Simulation summary

With r2SCAN meta-GGA, we obtain for B on the Si site at the coincidence interface between tetragonal WSi2(110) and Ta-terminated TaN(0001) in the WC structure (one solute atom per 0.71 nm², matched at 4:9 surface cells, rotated by 0.2°, TaN strained by 3.1% and 2.3%) (remark: not checked against measurements; an idealized interface, with no sites tried inside the TaN; the host has moments that may be an artifact; the conductor would break within itself first) a free-surface segregation energy (substitutional, bulk WSi2 reference, solute on the WSi2 fracture face, negative = binding) of -0.05 eV.
Calculations on Cl substituting for W at the coincidence interface of tetragonal WSi2(110) with Si-terminated 3C-SiC(111) (one solute atom per 0.71 nm², matched at 4:9 surface cells, rotated by 0.2°, SiC strained by -1.7% and -2.5%) with r2SCAN meta-GGA (remark: not checked against measurements; an idealized interface, with no sites tried inside the SiC) yield a free-surface segregation energy (substitutional, bulk WSi2 reference, solute on the WSi2 fracture face, negative = binding) of -6.95 eV.